Computed values

Al in place of Hf at the (011) twin boundary in m-HfO2, charge -1e, solute coverage 1/1.13 nm⁻² by DFT-HSE06 (remark: not checked against measurements; no finite-size charge correction; the two grains differ in potential) -> minimum segregation energy over all sites, relative to a substitutional site in bulk HfO2 (negative if bound) -1.49 eV
α-cristobalite SiO2(101) surface with 4.9 single silanol groups per nm², band of the free O-H stretch of weakly hydrogen-bonded OH2 bonded to Y (one mode per cell) at the reacting site after the step Y-O-H* + HfCl4 → Y-O-HfCl3* + HCl (earlier: YCp3 binds at O-H and loses Cp as CpH, then H2O replaces the grafted group's Cp with OH, releasing CpH (twice)), cell area 1.6 nm² by r2SCAN+rVV10 (remark: such values missed their lab check in r2SCAN+rVV10; one OH had gained or lost an atom beforehand, which the equation doesn't show; the product may have lower forms; rough for a hydrogen-bonded group) -> band position with Morse anharmonic correction 3591 1/cm